Simulation summary

Calculations on aqueous-phase [Fe(C₅H₇O₂)(OH)(H₂O)₃]+ (octahedral, sextet, ligand bound by 2 carbonyl O; ligand, in any protonation state: acetylacetonate) with B3LYP-D4/C-PCM with 12 explicit outer waters yield a mean bond length from Fe to the ligand's carbonyl O of 2.012 Å, a mean bond length from Fe to hydroxide of 1.907 Å, a mean bond length from Fe to water of 2.115 Å, a number of hydrogen bonds donated to the outer waters of 7 and a number of hydrogen bonds accepted from the outer waters of 3.